| crystal | system | functional | remark | result |
|---|---|---|---|---|
| pair of neutral Ga and Os atoms in vacuum | lowest-energy electronic state found | scalar-relativistic r²SCAN | - | E_HOMO at R = 0.8 Å -4.98 eV; E_HOMO at R = 0.9 Å -4.94 eV; E_HOMO at R = 1 Å -4.89 eV; E_HOMO at R = 1.1 Å -4.85 eV; E_HOMO at R = 1.2 Å -4.82 eV; E_HOMO at R = 1.3 Å -4.56 eV |
| pair of neutral Na and Br atoms in vacuum | lowest-energy electronic state found | scalar-relativistic r²SCAN | - | E_HOMO at R = 1.1 Å -4.55 eV; E_HOMO at R = 1.2 Å -4.52 eV; E_HOMO at R = 1.3 Å -4.56 eV; E_HOMO at R = 1.4 Å -4.65 eV; E_HOMO at R = 1.5 Å -4.84 eV; E_HOMO at R = 1.6 Å -5.12 eV |
| pair of neutral Sn and Ba atoms in vacuum | lowest-energy electronic state found | scalar-relativistic r²SCAN | - | E_HOMO at R = 0.35 Å -2.66 eV; E_HOMO at R = 0.4 Å -4.73 eV; E_HOMO at R = 0.45 Å -7.44 eV; E_HOMO at R = 0.5 Å -7.53 eV; E_HOMO at R = 0.6 Å -4.62 eV; E_HOMO at R = 0.7 Å -4.52 eV |
| pair of neutral Ar and Rh atoms in vacuum | lowest-energy electronic state found | scalar-relativistic r²SCAN | - | E_HOMO at R = 2 Å -4.04 eV; E_HOMO at R = 2.2 Å -3.78 eV; E_HOMO at R = 2.4 Å -3.81 eV; E_HOMO at R = 2.6 Å -4.39 eV; E_HOMO at R = 2.8 Å -4.54 eV; E_HOMO at R = 3 Å -4.66 eV |
| pair of neutral Li and K atoms in vacuum | lowest-energy electronic state found | scalar-relativistic r²SCAN | - | E_HOMO at R = 0.05 Å -2.99 eV; E_HOMO at R = 0.07 Å -2.91 eV; E_HOMO at R = 0.1 Å -3.26 eV; E_HOMO at R = 0.125 Å -3.35 eV; E_HOMO at R = 0.15 Å -2.93 eV; E_HOMO at R = 0.2 Å -2.99 eV |
| an isolated pair of neutral Ne and Ni atoms | lowest electronic state found | scalar-relativistic r²SCAN | - | E_HOMO at R = 0.45 Å -7.73 eV; E_HOMO at R = 0.5 Å -7.75 eV; E_HOMO at R = 0.6 Å -6.63 eV; E_HOMO at R = 0.7 Å -5.91 eV; E_HOMO at R = 0.8 Å -5.59 eV; E_HOMO at R = 0.9 Å -5.31 eV |
| isolated neutral Ge–Ge atom pair | lowest-energy electronic state found | scalar-relativistic r²SCAN | - | E_HOMO at R = 1.2 Å -7.14 eV; E_HOMO at R = 1.3 Å -6.85 eV; E_HOMO at R = 1.4 Å -6.59 eV; E_HOMO at R = 1.5 Å -6.34 eV; E_HOMO at R = 1.6 Å -6.12 eV; E_HOMO at R = 1.8 Å -5.67 eV |
| pair of neutral He and Mo atoms in vacuum | lowest-energy electronic state found | scalar-relativistic r²SCAN | - | E_HOMO at R = 0.3 Å -4.35 eV; E_HOMO at R = 0.35 Å -4.20 eV; E_HOMO at R = 0.4 Å -4.14 eV; E_HOMO at R = 0.45 Å -4.46 eV; E_HOMO at R = 0.5 Å -4.40 eV; E_HOMO at R = 0.6 Å -4.16 eV |
| pair of neutral Si and Br atoms in vacuum | lowest-energy electronic state found | scalar-relativistic r²SCAN | - | E_HOMO at R = 0.2 Å -4.29 eV; E_HOMO at R = 0.25 Å -3.95 eV; E_HOMO at R = 0.3 Å -3.28 eV; E_HOMO at R = 0.35 Å -4.42 eV; E_HOMO at R = 0.4 Å -3.93 eV; E_HOMO at R = 0.45 Å -3.07 eV |
| an isolated pair of neutral Te and Cs atoms | lowest electronic state found | scalar-relativistic r²SCAN | - | E_HOMO at R = 2.4 Å -3.93 eV; E_HOMO at R = 2.6 Å -4.36 eV; E_HOMO at R = 2.8 Å -4.12 eV |
| pair of neutral He and Sr atoms in vacuum | lowest-energy electronic state found | scalar-relativistic r²SCAN | - | E_HOMO at R = 1.3 Å -3.38 eV; E_HOMO at R = 1.4 Å -3.33 eV; E_HOMO at R = 1.5 Å -3.29 eV; E_HOMO at R = 1.6 Å -3.27 eV; E_HOMO at R = 1.8 Å -3.24 eV; E_HOMO at R = 2 Å -3.24 eV |
| pair of neutral Al and Xe atoms in vacuum | lowest-energy electronic state found | scalar-relativistic r²SCAN | - | E_HOMO at R = 0.6 Å -2.48 eV; E_HOMO at R = 0.7 Å -3.03 eV; E_HOMO at R = 0.8 Å -3.07 eV; E_HOMO at R = 0.9 Å -2.98 eV; E_HOMO at R = 1 Å -2.84 eV; E_HOMO at R = 1.1 Å -2.71 eV |
| an isolated pair of neutral Be and Hg atoms | lowest electronic state found | scalar-relativistic r²SCAN | - | E_HOMO at R = 1.6 Å -4.25 eV; E_HOMO at R = 1.8 Å -4.37 eV; E_HOMO at R = 2 Å -4.52 eV; E_HOMO at R = 2.2 Å -4.68 eV; E_HOMO at R = 2.4 Å -4.85 eV; E_HOMO at R = 2.6 Å -5.02 eV |
| pair of neutral Be and Sc atoms in vacuum | lowest-energy electronic state found | scalar-relativistic r²SCAN | - | E_HOMO at R = 0.3 Å -3.75 eV; E_HOMO at R = 0.35 Å -3.74 eV; E_HOMO at R = 0.4 Å -3.84 eV; E_HOMO at R = 0.45 Å -4.14 eV; E_HOMO at R = 0.5 Å -4.08 eV; E_HOMO at R = 0.6 Å -4.90 eV |
| an isolated pair of neutral He and Hf atoms | lowest electronic state found | scalar-relativistic r²SCAN | - | E_HOMO at R = 0.1 Å -4.08 eV; E_HOMO at R = 0.125 Å -4.05 eV; E_HOMO at R = 0.15 Å -3.99 eV; E_HOMO at R = 0.2 Å -3.86 eV; E_HOMO at R = 0.25 Å -4.60 eV; E_HOMO at R = 0.3 Å -4.42 eV |
| pair of neutral Pd and Hf atoms in vacuum | lowest-energy electronic state found | scalar-relativistic r²SCAN | - | E_HOMO at R = 0.35 Å -3.61 eV; E_HOMO at R = 0.4 Å -3.29 eV; E_HOMO at R = 0.45 Å -3.76 eV; E_HOMO at R = 0.5 Å -3.67 eV; E_HOMO at R = 0.6 Å -2.83 eV; E_HOMO at R = 0.7 Å -4.00 eV |
| pair of neutral O and Ge atoms in vacuum | lowest-energy electronic state found | scalar-relativistic r²SCAN | - | E_HOMO at R = 1 Å -5.15 eV; E_HOMO at R = 1.1 Å -6.11 eV; E_HOMO at R = 1.2 Å -6.72 eV; E_HOMO at R = 1.3 Å -7.10 eV; E_HOMO at R = 1.4 Å -7.34 eV |
| pair of neutral Si and Tc atoms in vacuum | lowest-energy electronic state found | scalar-relativistic r²SCAN | - | E_HOMO at R = 1.8 Å -4.61 eV; E_HOMO at R = 2 Å -4.87 eV |
| an isolated pair of neutral Tc and Ba atoms | lowest electronic state found | scalar-relativistic r²SCAN | - | E_HOMO at R = 0.8 Å -2.36 eV; E_HOMO at R = 0.9 Å -2.29 eV; E_HOMO at R = 1 Å -3.14 eV; E_HOMO at R = 1.1 Å -4.13 eV; E_HOMO at R = 1.2 Å -5.40 eV; E_HOMO at R = 1.3 Å -4.80 eV |
| pair of neutral Y and W atoms in vacuum | lowest-energy electronic state found | scalar-relativistic r²SCAN | - | E_HOMO at R = 1.4 Å -3.70 eV; E_HOMO at R = 1.5 Å -3.13 eV; E_HOMO at R = 1.6 Å -2.75 eV; E_HOMO at R = 1.8 Å -3.42 eV; E_HOMO at R = 2 Å -3.66 eV; E_HOMO at R = 2.2 Å -3.54 eV |
| pair of neutral N and Xe atoms in vacuum | lowest-energy electronic state found | scalar-relativistic r²SCAN | - | E_HOMO at R = 0.2 Å -2.44 eV; E_HOMO at R = 0.25 Å -2.56 eV; E_HOMO at R = 0.3 Å -2.87 eV; E_HOMO at R = 0.35 Å -3.47 eV; E_HOMO at R = 0.4 Å -3.74 eV; E_HOMO at R = 0.45 Å -3.40 eV |
| pair of neutral Re and Hg atoms in vacuum | lowest-energy electronic state found | scalar-relativistic r²SCAN | - | E_HOMO at R = 1.6 Å -4.27 eV; E_HOMO at R = 1.8 Å -3.78 eV; E_HOMO at R = 2 Å -3.82 eV; E_HOMO at R = 2.2 Å -4.21 eV; E_HOMO at R = 2.4 Å -4.24 eV; E_HOMO at R = 2.6 Å -4.32 eV |
| an isolated pair of neutral B and Os atoms | lowest electronic state found | scalar-relativistic r²SCAN | - | E_HOMO at R = 1.1 Å -4.53 eV; E_HOMO at R = 1.2 Å -4.35 eV; E_HOMO at R = 1.3 Å -4.25 eV; E_HOMO at R = 1.4 Å -4.18 eV; E_HOMO at R = 1.5 Å -5.33 eV |
| isolated neutral Ca–Ca atom pair | lowest-energy electronic state found | scalar-relativistic r²SCAN | - | E_HOMO at R = 0.2 Å -5.49 eV; E_HOMO at R = 0.25 Å -3.78 eV; E_HOMO at R = 0.3 Å -3.94 eV; E_HOMO at R = 0.35 Å -3.30 eV; E_HOMO at R = 0.4 Å -3.20 eV; E_HOMO at R = 0.45 Å -3.99 eV |
| pair of neutral P and Fe atoms in vacuum | lowest-energy electronic state found | scalar-relativistic r²SCAN | - | E_HOMO at R = 1.8 Å -5.12 eV; E_HOMO at R = 2 Å -5.14 eV |
| pair of neutral Ag and In atoms in vacuum | lowest-energy electronic state found | scalar-relativistic r²SCAN | - | E_HOMO at R = 2.4 Å -4.37 eV |
| pair of neutral Ge and In atoms in vacuum | lowest-energy electronic state found | scalar-relativistic r²SCAN | the basis may hold a barely bound electron too tightly | E_HOMO at R = 0.45 Å -0.66 eV |
| pair of neutral Ne and Zn atoms in vacuum | lowest-energy electronic state found | scalar-relativistic r²SCAN | - | E_HOMO at R = 1 Å -3.53 eV; E_HOMO at R = 1.1 Å -3.86 eV; E_HOMO at R = 1.2 Å -4.14 eV; E_HOMO at R = 1.3 Å -4.38 eV; E_HOMO at R = 1.4 Å -4.59 eV; E_HOMO at R = 1.5 Å -4.79 eV |
| pair of neutral Cd and Cs atoms in vacuum | lowest-energy electronic state found | scalar-relativistic r²SCAN | - | E_HOMO at R = 0.35 Å -1.70 eV; E_HOMO at R = 0.4 Å -1.96 eV; E_HOMO at R = 0.45 Å -3.73 eV; E_HOMO at R = 0.5 Å -5.20 eV; E_HOMO at R = 0.6 Å -4.50 eV; E_HOMO at R = 0.7 Å -4.47 eV |
| pair of neutral C and F atoms in vacuum | lowest-energy electronic state found | scalar-relativistic r²SCAN | - | E_HOMO at R = 0.25 Å -5.12 eV; E_HOMO at R = 0.3 Å -4.93 eV; E_HOMO at R = 0.35 Å -2.95 eV; E_HOMO at R = 0.4 Å -2.61 eV; E_HOMO at R = 0.45 Å -2.51 eV; E_HOMO at R = 0.5 Å -2.44 eV |
| pair of neutral V and Sr atoms in vacuum | lowest-energy electronic state found | scalar-relativistic r²SCAN | - | E_HOMO at R = 1.2 Å -2.61 eV; E_HOMO at R = 1.3 Å -2.70 eV; E_HOMO at R = 1.4 Å -2.43 eV; E_HOMO at R = 1.5 Å -2.25 eV; E_HOMO at R = 1.6 Å -2.84 eV; E_HOMO at R = 1.8 Å -3.20 eV |
| pair of neutral Ni and Cd atoms in vacuum | lowest-energy electronic state found | scalar-relativistic r²SCAN | - | E_HOMO at R = 1.3 Å -4.00 eV; E_HOMO at R = 1.4 Å -3.85 eV; E_HOMO at R = 1.5 Å -3.78 eV; E_HOMO at R = 1.6 Å -3.71 eV; E_HOMO at R = 1.8 Å -3.48 eV; E_HOMO at R = 2 Å -4.23 eV |